{"formula": "carborundum", "sg": "P6₃mc, hexagonal", "case": "Si interstitial at the C core of the vacancy-type Frank partial, 4H polytype, b = 1/4[0001], ξ along ⟨11-20⟩, faulted (0001) plane, lowest-energy core among those searched, 12.3 Å line length per defect", "xc": "dielectric-dependent r2SCAN hybrid on r2SCAN geometries", "remark": "the same calculation in r2SCAN missed its lab check in Si; may include the metastable core's own relaxation", "binding energy to the dislocation (positive if they attract, Fermi level at mid-gap, charge +1 at the core and +2 in the bulk) [eV]": 7.60}